## NH2/NH-terminated a-Si3N4 (4.3 NH2 nm⁻², 4.3 NH nm⁻²), etch step (*N)SiF3 + HF(g) + HF(g) → *NH + HF(g) + SiF4(g) (HF breaking the last Si-N back bond, with a second HF as the proton's relay; once the site has reacted with 2 HF; the site also has a dative bond to *NH2), at the Si that starts bonded to F at 1.61, F at 1.61, F at 1.63, N at 1.73 and N at 2.15 Å, whose 1.73 Å bond breaks, 1.16 nm² cell
HSE06-D3(BJ)//r2SCAN+rVV10 with a CCSD(T) cluster correction results
remark: not checked against measurements; one patch of a glass that a learned potential made; one site of one small amorphous model; the surface is metastable, as it has a lower form
energy of co-adsorption of both molecules prior to reaction (exothermic negative): -1.34 eV